* monoclinic HfO2 (P21/c), Ba on Hf's site next to N on O's site, charge +2, spin 1/2, on the O site with 3 Hf at a mean 2.08 Å, about C1 symmetry, nucleus: O with 3 Hf at 2.10 to 2.16 Å, 2.65 Å from the atom with the most spin: DD-PBE0 on HSE06 geometries isotropic ¹⁷O hyperfine coupling a -3.00 MHz, axial ¹⁷O hyperfine coupling b (A∥ = a + 2b) -2.84 MHz, quadrupole coupling eQVzz/h of ¹⁷O 1.16 MHz, net spin on the atom (in its Voronoi cell) 0.016 electrons
* alpha-Al2O3, (Mg_Al + Zr_Al) complex, charge -1, spin 1/2, about C1 symmetry, nucleus: O with 2 Al at 1.78 to 1.89 Å, 1 Mg at 1.98 Å and 1 Zr at 2.15 Å, 2.15 Å from the atom with the most spin: PBEsol on HSE06 geometries isotropic ¹⁷O hyperfine coupling a -6.09 MHz, axial ¹⁷O hyperfine coupling b (A∥ = a + 2b) -3.51 MHz, quadrupole coupling eQVzz/h of ¹⁷O 1.87 MHz, net spin on the atom (in its Voronoi cell) 0.040 electrons
* α-quartz SiO2, (B_Si + Na_i) complex, charge -1, spin 1/2, about C1 symmetry, nucleus: O with 2 Si at 1.60 to 1.72 Å and 1 Na at 2.16 Å, 1.72 Å from the atom with the most spin: HSE (remark: this charge is never the stable one) isotropic ¹⁷O hyperfine coupling a -17.9 MHz, axial ¹⁷O hyperfine coupling b (A∥ = a + 2b) -1.22 MHz, quadrupole coupling eQVzz/h of ¹⁷O -5.67 MHz, field-gradient asymmetry η 0.21, net spin on the atom (in its Voronoi cell) 0.011 electrons, net s spin on the atom (in its PAW sphere) 0.002 electrons
* monoclinic ZrO2 (P21/c), La on Zr's site next to a vacancy of O, charge -2, spin 1/2, on the O site with 3 Zr at a mean 2.09 Å, about C1 symmetry, nucleus: O with 4 Zr at 2.15 to 2.25 Å, 2.2 Å from the atom with the most spin: PBEsol on HSE06 geometries isotropic ¹⁷O hyperfine coupling a 0.92 MHz, axial ¹⁷O hyperfine coupling b (A∥ = a + 2b) -3.78 MHz, quadrupole coupling eQVzz/h of ¹⁷O 0.24 MHz, net spin on the atom (in its Voronoi cell) 0.046 electrons
* monoclinic Ga2O3, (Li_Ga + N_O) complex, charge 0, spin 1/2, on the O site with 3 Ga at a mean 1.91 Å and the Ga site with 6 O at a mean 2.00 Å, about C1 symmetry, nucleus: O with 3 Ga at 1.83 to 1.99 Å, 2.63 Å from the atom with the most spin: HSE isotropic ¹⁷O hyperfine coupling a -7.04 MHz, axial ¹⁷O hyperfine coupling b (A∥ = a + 2b) -3.94 MHz, quadrupole coupling eQVzz/h of ¹⁷O 5.11 MHz, field-gradient asymmetry η 0.66, net spin on the atom (in its Voronoi cell) 0.021 electrons, net s spin on the atom (in its PAW sphere) 0.001 electrons
* wurtzite ZnO (P63mc), interstitial N, charge 0, spin 1/2, about Cs symmetry, nucleus: O with 1 N at 1.36 Å and 2 Zn at 1.97 Å, 1.36 Å from the atom with the most spin: HSE isotropic ¹⁷O hyperfine coupling a -20.0 MHz, axial ¹⁷O hyperfine coupling b (A∥ = a + 2b) -34.3 MHz, quadrupole coupling eQVzz/h of ¹⁷O 11.9 MHz, field-gradient asymmetry η 0.86, net spin on the atom (in its Voronoi cell) 0.173 electrons, net s spin on the atom (in its PAW sphere) 0.003 electrons